Calculated properties

r²SCAN with semicore states run on a-InGaZnO4 obtained at a quenching rate of 3 K ps⁻¹, O atom (bonded to 1 In and 2 Ga at 1.82 to 2.09 Å), defect-free, quenched sample 4 (remark: such values missed their lab check; a learned potential made the glass) finished: quadrupole coupling C_Q of ¹⁷O = 5.76 MHz
ωB97M-V//r²SCAN+rVV10 with a CCSD(T) cluster correction run on α-quartz SiO2(0001) with 9.7 OH per nm², all in geminal Si(OH)2 pairs, etch step (*O)SiF3 + HF(g) → *OH + SiF4(g) (HF breaking the last Si-O back bond; once the site has reacted with 1 HF), 1.44 nm² cell (remark: r2SCAN+rVV10 missed its lab check on barriers; a higher saddle may lie on the way) finished: activation barrier (from the adsorbed state) = 1.64 eV, transition-state energy (relative to the separated reactants) = 1.20 eV, reverse barrier (from the adsorbed products) = 1.74 eV
RPBE//r²SCAN+rVV10 run on unpassivated, adsorbate-free Si(001) surface, 2×1, reaction GeH4(g) → GeH3* + H* (dissociative adsorption) at neighbouring atoms of two dimers in one row (bare Si and bare Si), 2.36 nm² cell (remark: r2SCAN+rVV10 missed its lab check on barriers; other bonds change too; the product isn't quite the equation's) finished: reverse barrier = 1.49 eV
B2GP-PLYP-D3(BJ)//ωB97X-D3(BJ) run on dissociative electron capture by gaseous AuF2 to give AuF + F⁻ (remark: not checked against measurements; includes a large, rough spin-orbit shift; an electronic state is unsure) finished: thermochemical threshold energy at 0 K = -0.44 eV
r²SCAN+rVV10 run on a-HfO2 slab with 6.7 surface OH per nm², reaction O-H* + Hf(MeCp)2Me(OMe) → O-Hf(MeCp)2(OMe)* + CH4 (Hf(MeCp)2Me(OMe) = methoxo(methyl)bis(methylcyclopentadienyl)hafnium) at a full inhibitor layer of bis(dimethylamino)dimethylsilane (bound by SiMe2(NMe2)2 + H* → SiC4H12N* + C2H7N; 1.7 per nm²), less one molecule per cell,, 1.19 nm² cell (remark: not checked against measurements; a spectator ligand has slipped on or left its metal; one patch of a glass that a learned potential made) finished: transition-state energy (relative to the separated reactants) = 0.28 eV, activation barrier (from the adsorbed state) = 1.68 eV, shift of the transition-state energy by the inhibitor (inhibited less uninhibited surface, each at its best site) = 0.90 eV, reaction energy (from the separated reactants to the adsorbed products) = -2.05 eV, reaction energy (from the separated reactants to the separated products) = -1.82 eV
r²SCAN+rVV10//rev-vdW-DF2 run on the reaction Ru(Me-amd)2(CO)2* + O* → Ru(Me-amd)2(CO)* + CO2* on Ru(10-11), Me-amd: N,N'-dimethylacetamidinate (remark: the same calculation in rev-vdW-DF2 missed its lab check; only an estimate, as no saddle converged) finished: activation barrier from the separately adsorbed reactants = 1.81 eV
r²SCAN+rVV10 run on Me2NSiH3 on a clean Co(0001) surface, coverage 1.19 per nm², intact (remark: partly dissociated, with a bond stretched by over 18%; at best metastable, as a reacted form is lower in r2SCAN+rVV10) finished: shortest bond from adsorbate Si to surface Co = 2.23 Å, shortest bond from adsorbate N to surface Co = 2.16 Å, shortest bond from adsorbate H to surface Co = 1.57 Å, largest change in Si-H bond length on adsorption = 0.302 Å, largest change in Si-N bond length on adsorption = 0.086 Å, largest change in C-N bond length on adsorption = 0.021 Å
binary-encounter-Bethe (BEB) theory on Hartree-Fock orbitals with an ωB97M-V threshold run on gaseous CH2CN, name: cyanomethyl radical (remark: not checked against measurements) finished: electron-impact ionization rate coefficient (Maxwellian electrons, kT = 2 eV) = 7.5e-17 m³/s, electron-impact ionization rate coefficient (Maxwellian electrons, kT = 3 eV) = 7.1e-16 m³/s, electron-impact ionization rate coefficient (Maxwellian electrons, kT = 5 eV) = 5.4e-15 m³/s, electron-impact ionization rate coefficient (Maxwellian electrons, kT = 10 eV) = 3.2e-14 m³/s
r²SCAN ΔSCF on r²SCAN+rVV10 geometries run on (0001) surface of β-Si3N4 with NH2 and NH coverages of 6.0 and 6.0 nm⁻², Ga atom (in CH5GaN; bonded to N and C, and to 2 N of the surface) of the adsorbed product of the step N-GaMe2* + NH3 → N-GaMe(NH2)* + CH4 (earlier: GaMe3 binds at N-H and loses Me as CH4), coverage 0.67 per nm² (remark: its lab check passed, but had no case like this; its calibration, in a metal, may not carry over; the product may have lower forms) finished: core-level Ga 2p3/2 binding energy (from the vacuum level of the adsorbate-free surface, calibrated to one measured line) = 1120.74 eV
r²SCAN+rVV10 run on otherwise H-passivated 4H-SiC(000-1) surface with bilayer-high steps, reaction N2(g) → N2* (addition to dangling bonds; one N atom bonds to each site) at an atom of a step's edge and a top atom bonded to it (bare Si and bare C), 2.62 nm² cell finished: Bader charge of the reacting C atom at the transition state = -2.23 e, Bader charge of the reacting Si atom at the transition state = 2.90 e
rev-vdW-DF2 run on C–O bond scission in cyclo[CH(O)CHCHCHCH]* to give C5H5* and O* on Mo(321) (remark: not checked against measurements) finished: reaction energy (each species adsorbed separately) = -1.87 eV
DD-RSH-CAM run on GaAl7N8 in Cm, Y on Ga's site, an ordered alloy finished: transition level above valence band (+1/0) = 0.72 eV, transition level below conduction band (+1/0) = 5.27 eV